Calculated properties

When ordered Ge0.5Si0.5O2 (P-42_1m) is calculated with revTPSS, the calculated band-gap energy is 3.3 eV.
When In5Sb2PS3 (Pmm2) is calculated with SCAN, the calculated band-gap energy is 0.3 eV.
We ran HSE06+D3(BJ) on HfZrTiS2Se4 (P-1) and found that its calculated band-gap energy is 0.8 eV.
When the (010) surface of Ga3NP2 (Imm2) (10.9 Å film) is calculated with DFT-HSE06, the calculated band-gap energy is 1.2 eV.
When a (10-10)-oriented surface of Ga6P5As (P31m) (5.8 Å thick film) is calculated with DFT-HSE06, the calculated band-gap energy is 1.7 eV.
We ran HISS on ordered W0.5Mo0.5STe (P2/m) and found that its calculated band-gap energy is 0.8 eV.
We ran DFT-HSE06 on a (100)-oriented surface of CuGa2AsTe2 (I-4m2) (10.4 Å thick film) and found that its calculated band-gap energy is 0.5 eV.
When the (001) surface of SrRhAs (P213) (6.5 Å film) is calculated with mBEEF, the calculated band-gap energy is 0.0 eV.
When a (11-20)-oriented surface of RbNiInCl6 (P312) (12.7 Å thick film) is calculated with DFT-PBEsol, the calculated band-gap energy is 0.8 eV.
We ran DFT-HSE06 on a (010)-oriented surface of Au3Ag4 (Immm) (8.2 Å thick film) and found that its calculated band-gap energy is 0.0 eV.
When a (101)-oriented surface of SrNi4Sn2 (I4/mcm) (8.2 Å thick film) is calculated with DFT-PBEsol, the calculated band-gap energy is 0.0 eV.
We ran HSE06+D3(BJ) on TaS2 (C2/m) and found that its calculated band-gap energy is 0.0 eV.
When a (100)-oriented surface of BeCd4Te5 (Imm2) (4.4 Å thick film) is calculated with DFT-PBEsol, the calculated band-gap energy is 2.2 eV.
When a (001)-oriented surface of Pd6NiIn5 (Immm) (12.9 Å thick film) is calculated with DFT-HSE06, the calculated band-gap energy is 0.0 eV.
When a slab cut parallel to the (100) plane of Mg2TaN3 (~10 Å slab cut parallel to {11-20} of the hexagonal parent structure, with Cd occupying the outermost Mg sites) is calculated with DFT-HSE06, the calculated band-gap energy is 2.7 eV.
We ran HISS on Pt4In (I4/m) and found that its calculated band-gap energy is 0.0 eV.